Calculated properties

Formula & Space group & Case & Method & Remark & Result \\
\hline
amorphous multicomponent oxide with In, Ga and Zn cations in a mole ratio of 5:1:6 & - & O atom (neighbours Zn at 1.90 Å (which has 3 O), Zn at 1.91 Å (3 O), Zn at 1.98 Å (5 O), In at 2.23 Å (5 O); 3.08 Å from the defect) at an O vacancy (charge +2; the missing O was bonded to 4 Zn; nearest metals Zn at 2.5 Å, Zn at 2.6 Å, Zn at 2.6 Å, Zn at 2.9 Å and Zn at 3.0 Å), 1 eV smearing, energy calibration from the experimental ZnO peak position & r2SCAN with a full core hole & such values missed their lab check; a learned potential made the glass & onset of the O K-edge absorption (where the cross-section reaches 0.25 Mb) 531.68 eV; centroid of the O K-edge absorption (over 528 to 548 eV) 538.98 eV; peak energy of the O K-edge absorption (1st of 4 peaks) 532.7 eV; peak energy of the O K-edge absorption (2nd of 4 peaks) 536.6 eV; peak energy of the O K-edge absorption (3rd of 4 peaks) 539.9 eV; peak energy of the O K-edge absorption (4th of 4 peaks) 544.5 eV \\
acid hydrolysis of the Si–O bond in the low-k organosilicate cluster model Si(CH$_3$)(OH)$_2$-OSiH$_3$ by aqueous H$_3$O⁺ & - & with 2 extra explicit water molecules and 1 M etchant, via an associative route & LC-ωPBE-D3(BJ)/SMD//B3LYP-D4 & this method missed its lab check; probably too high, as the hydronium must stay beside the bond & Gibbs energy of the reactant complex relative to the separated reactants (25 °C) 20.5 kJ/mol; Gibbs energy of the first transition state relative to the separated reactants (Si-O forms and H transfer, 25 °C) 83.8 kJ/mol; Gibbs energy of the intermediate relative to the separated reactants (adduct, 25 °C) 74.7 kJ/mol; Gibbs energy of the second transition state relative to the separated reactants (Si-O breaks and H transfer, 25 °C) 89.8 kJ/mol; Gibbs energy of the product complex relative to the separated reactants (25 °C) 50.2 kJ/mol \\
CH$_3$C(CH$_2$)CH$_3$ on Hf/N-terminated HfN(100) & - & - & detailed balance with unit sticking on r2SCAN+rVV10//rev-vdW-DF2 & the same calculation in rev-vdW-DF2 missed its lab check on binding energies & log10 of the desorption rate constant in s⁻¹ (200 °C) 2.3; log10 of the desorption rate constant in s⁻¹ (300 °C) 4.8; log10 of the desorption rate constant in s⁻¹ (400 °C) 6.6 \\
a Ga vacancy near the interface of Al2SiO5 on GaN(0001) & - & 0.8 Å into the GaN from interface 1, the Ga face, (0001), of GaN against Al2SiO5, at a site bonded to 3 N + 1 O & hybrid DFT (HSE06) & one site in one model; this method missed its lab check & effective correlation energy U (charge -2) 0.70 eV \\
gaseous WO2H2 & - & name: dihydridodioxotungsten & binary-encounter-Bethe (BEB) theory on G0W0 levels//ωB97X-D3(BJ) & not checked against measurements & electron-impact ionization rate coefficient (Maxwellian electrons, kT = 2 eV) 8.7e-17 m³/s; electron-impact ionization rate coefficient (Maxwellian electrons, kT = 3 eV) 1e-15 m³/s; electron-impact ionization rate coefficient (Maxwellian electrons, kT = 5 eV) 8.5e-15 m³/s; electron-impact ionization rate coefficient (Maxwellian electrons, kT = 10 eV) 5.1e-14 m³/s \\
N on O's site in amorphous In-Ga-Zn oxide (In:Ga:Zn = 1:1:4) & - & - & DD-PBE0 & a learned potential made the glass; not checked against measurements, and a related check on crystals missed & standard deviation over sites of the transition level (+1/-1) 0.22 eV; standard deviation over sites of the transition level above valence band (+1/-1) 0.20 eV \\
α-cristobalite SiO$_2$(101) with a single-silanol density of 4.9 nm⁻² & - & band of the O-H stretch of OH bonded to Al (2 modes per cell) at the reacting site before the step Al-O-H* + HfCl4 → Al-O-HfCl3* + HCl (earlier: AlMe3 monomer binds at O-H and loses Me as CH4, then H2O replaces the grafted group's Me with OH, releasing CH4 (twice)), 1.6 nm² supercell & rev-vdW-DF2 & such values missed their lab check in r2SCAN+rVV10 & harmonic wavenumber (intensity-weighted mean) 3761 cm-1 \\
fluorinated wurtzite ZnO(10-10), with 11.9 F per nm² & - & Cl atom (bonded to Hf, and to 2 Zn of the surface) of intact adsorbed HfCl4, coverage 0.75 per nm² & PBEsol ΔSCF on r2SCAN+rVV10 geometries & not checked against measurements; the surface is metastable, as it has a lower form; at best metastable, as a reacted form is lower; a bond of the surface opens & core-level Cl 2p3/2 binding-energy shift (relative to Cl bonded to Hf in gaseous HfCl4) -0.23 eV \\
H_i near the o-HfO$_2$(100)/a-SiO$_2$ interface & - & 1.0 Å into the amorphous SiO2 from interface 2, bonded to 1 O at charge +1, bonded to 1 Hf + 1 Si at charge -1, Fermi level at the VBM of orthorhombic HfO2, against H2 molecules & DFT (r2SCAN) & one site in one model; the H stays a proton, with its electrons on the stack's own atoms; not checked against measurements & formation energy (charge 0) 1.10 eV \\
silicon carbodiimide nitride (Si$_2$CN$_4$) & Aea2 & H on the N site (HN), at the 8b Wyckoff position with 1 C nearest neighbours, average distance 1.21 Å & DD-RSH-CAM & a charge may not be stable; the carriers may be the host's own & transition level above valence band (-2/-3) 7.14 eV; transition level below conduction band (-2/-3) 0.32 eV; transition level above valence band (-3/-4) 7.16 eV; transition level below conduction band (-3/-4) 0.30 eV \\
Si0.5Ge0.5(100)-(2×1), with one Cl on each dimer atom & - & etch step Cl(g) → Cl (on the site's own Ge), with none of the surface's bonds parted, though Ge-Ge is stretched to 3.0 Å (the first reaction of Cl• near the Ge-Si dimer bond of (*Ge)2(*SiCl)GeCl), at a site where one Ge atom starts bonded to Cl at 2.16, Ge at 2.44, Ge at 2.45, Si at 2.47 Å, 1.22 nm² cell & HSE06-D3(BJ)//r2SCAN+rVV10 & not checked against measurements; a structure isn't fully relaxed; its electronic state is in doubt; one random arrangement of the alloy; without the halogen atom's spin-orbit coupling & reaction energy (from the separated reactants to the product) -1.26 eV \\
boundary diffusion of the substitutional-Cu/Rh-site-vacancy pair along the Σ3 (111) symmetric tilt boundary with [1-10] tilt axis in CsCl-type RhAl & - & - & DFT (r2SCAN) & not checked against measurements; a path might leave an antisite behind & migration barrier (along [1-10]) 2.12 eV; migration barrier (along [11-2]) 2.12 eV; migration barrier in the easiest direction minus the bulk's -1.41 eV; migration barrier in the easiest direction minus the bulk's, plus the segregation energy -2.40 eV \\
reactant complex of the gas-phase abstraction Rh(cod)Cp + Br → Rh(cyclo[CH2CH2CHCHCH2CHCHCH])Cp + HBr & - & doublet; cod: 1,5-cyclooctadiene & PW6B95-D3(BJ)//ωB97X-D3(BJ) & not checked against measurements & enthalpy at 298 K relative to the separated reactants -113.1 kJ/mol \\
diffusion of the pair of substitutional W and a vacancy on Cu sites along the (211) twin boundary in θ-CuAl2 & - & - & DFT (PBEsol) & not checked against measurements; the defect's lowest form includes an antisite, and might come apart & segregation energy from the same defect in bulk CuAl2 (negative if bound) -1.18 eV \\
amorphous indium gallium oxide with an atomic In:Ga ratio of 1:2 & - & O atom (neighbours Ga at 1.86 Å (which has 4 O), Ga at 2.12 Å (5 O), In at 2.18 Å (6 O), In at 2.20 Å (6 O)), undefected host, quenched structure no. 1, broadening width 1 eV, energies corrected to reproduce the experimental peak in ZnO & LAK with a full core hole on r2SCAN geometries & such values missed their lab check; a learned potential made the glass & onset of the O K-edge absorption (where the cross-section reaches 0.25 Mb) 532.37 eV; centroid of the O K-edge absorption (over 528 to 548 eV) 538.72 eV; peak energy of the O K-edge absorption (1st of 3 peaks) 534.4 eV; peak energy of the O K-edge absorption (2nd of 3 peaks) 539.1 eV; peak energy of the O K-edge absorption (3rd of 3 peaks) 544.5 eV \\
gold interstitial in hydrogenated SiCN glass, 39 at.% hydrogen & - & charge state +3, E$_F$ at midgap, averaged over the lowest-energy site of each cell & PBEsol on r2SCAN geometries & not checked against measurements; the glass is a bond-switching model; charge or spin leaves the guest in some cells; an electronic state is unsure; this method may prefer other sites & solution energy (against bulk Au) 6.84 eV; solution energy (against a free Au atom) 3.11 eV \\